First-principles data

According to r2SCAN+rVV10, InSbSi2Se6 in P-31c has a bulk modulus K of 30 GPa.
At the DFT (r2SCAN) level, Pt2SrAs2 in #60 (temperature: 300) shows a lattice thermal conductivity κL in the c direction at 300 K from the phonon BTE with the r2SCAN functional of 4.62 W/(m·K).
At the r2SCAN+D4 level, Y3N2 in #166 shows a net magnetic moment μ of 0.00 Bohr magnetons per atom.
According to DFT (r2SCAN), SnBrF in Pnma has a net magnetic moment μ of 0.00 Bohr magnetons per atom.
Experiment gives CeC (phase not stated) a density of 7.483 g/cm³ (X-ray). At the DFT (r2SCAN) level, CeC in #186 (without spin polarization) shows a theoretical density of 6.18 g/cc and a cohesive energy Ec of 5.89 eV/atom.
At the r2SCAN+rVV10 level, Ge10Te3 in #204 shows a net magnetic moment μ of 0.00 Bohr magnetons per atom.
According to hybrid DFT (HSE06), VIn2Te4 in #164 has a computed electronic band gap of 1.13 eV.
According to G0W0@r2SCAN (with r2SCAN's spin-orbit coupling added), CdP2 in I4122 has a computed G0W0+SOC direct band gap of 2.17 eV and a computed direct QP gap minus fundamental QP gap (G_0W_0, SOC included) of 0.72 eV.
At the the Bethe-Salpeter equation (on r2SCAN's bands, from G0W0's gap) level, NaN5 in C2/c (gap: G0W0) shows a computed first bright exciton energy (based on the G0W0 gap) of 7.05 eV.
According to hybrid DFT (HSE06), Pb2RbCs3Si2 in #112 has a computed electronic band gap of 1.16 eV.
According to rev-vdW-DF2, MoLiOCl2F3 in #2 has a ΔEf of -2.17 eV/atom.
At the r2SCAN+U level, TiMnO4 in #26 shows a computed direct band gap of 2.15 eV.
According to DFT (r2SCAN), KC6 in P6/mmm has a net magnetic moment μ of 0.00 Bohr magnetons per atom.
At the DFT (r2SCAN) level, ZrK4Te4 in #14 shows an average volume per atom of 44.1 A^3/atom.
At the r2SCAN+rVV10 level, the (102) surface of In2ZnGeN4 in #82 shows an E_surf of 1.90 J/m².
At the DFT (r2SCAN) level, Pt2BeS3 in #119 shows a net magnetic moment μ of 0.00 Bohr magnetons per atom.
At the the Boltzmann equation for a metal (r2SCAN, scaled by Ziman's formula, with PBEsol's spin-orbit correction) level, Mo3Ta in #129 (spin-orbit: if heavy) shows a ρph(77 K) from Ziman's resistivity formula of 0.60 μΩ-cm.
At the hybrid DFT (HSE06) level, PtPdSe2 in #84 shows a computed direct band gap of 0.89 eV, a bandgap calculated with spin–orbit coupling (SOC) of 0.65 eV, a theoretical density of 9.66 g/cc and an energy relative to competing phases of 10 meV per atom.
According to r2SCAN+rVV10, MoKO2F in #152 has a ΔEf of -2.40 eV/atom.
At the r2SCAN+rVV10 level, Na2CdBr4 in Pbam shows an average volume per atom of 27.2 A^3/atom.
According to DFT (r2SCAN), CaO2 in #15 has a mean linear thermal expansion coefficient at 300 K within the full quasi-harmonic approximation (r2SCAN) of 14.1 10⁻⁶/K, a r²SCAN fraction of the positive part of CTE(300 K) compensated by modes with γi < 0 of 0.00 % and an absolute difference between the r2SCAN mean linear thermal expansion coefficient at 300 K and 17 × 10⁻⁶/K of 3.8 10⁻⁶/K.
Measurements on GeP (C2/m) find a formation enthalpy of -21 kJ/mol (298.15 K). At the DFT (r2SCAN) level, GeP in P42/m shows a ΔEf of 0.04 eV/atom.
According to hybrid DFT (HSE06), SnSbTe3 in #148 has a net magnetic moment μ of 0.00 Bohr magnetons per atom.
According to DFT (r2SCAN), InIr6HfB in #216 has a theoretical density of 18.51 g/cc, a cohesive energy Ec of 6.94 eV/atom and a density of states at the Fermi level of 0.318 per eV per atom.
According to DFT (r2SCAN), Bi2SnZnCs4Te2 in #49 (temperature: 300) has a r2SCAN Boltzmann-transport lattice thermal conductivity κl along the best-conducting direction at 300 K of 0.67 W/(m·K), a κL (avg., isotopically pure, 300 K, r2SCAN-BTE) of 0.40 W/(m·K), a four-phonon contribution to the total scattering rate of heat-carrying phonons at 300 K (BTE, r2SCAN) of 11.1 %, a MFP below which phonons contribute 50% of κ_lat at 300 K (r²SCAN, BTE) of 13.4 nm, a lattice thermal conductivity along the a axis at 300 K from the Boltzmann transport equation with r2SCAN of 0.30 W/(m·K) and a component of the lattice thermal conductivity tensor along b at 300 K (DFT-r2SCAN, BTE) of 0.22 W/(m·K).
In the lab, PbBaO3 (Pm-3m) shows a density of 8.3 g/cm³ (perovskite). At the DFT (r2SCAN) level, cubic PbBaO3 in #221 shows a theoretical density of 8.23 g/cc, an energy relative to competing phases of 20 meV per atom, a cohesive energy Ec of 4.54 eV/atom and a density of states at the Fermi level of 0.10 per eV per atom.
At the DFT (r2SCAN) level, the (0001) surface of Hf3B4Se in P-6m2 shows a work function Φ of 5.12 eV.
According to hybrid DFT (HSE06), Ta3Zr8SbO26 in #1 has a computed direct band gap of 5.19 eV.
According to DFT (r2SCAN), the (3-2-12) surface of AlOs4Si3 in #146 has an E_surf of 2.68 J/m².
At the DFT (r2SCAN) level, Ta2BiLaCa4O12 in #4 shows a bulk modulus K of 133 GPa.
According to r2SCAN+rVV10, PtAuTe4 in P2/m has a computed electronic band gap of 0.00 eV.
At the DFT (r2SCAN) level, vaterite-type TbBO3 in #15 shows a ΔEf of -3.39 eV/atom.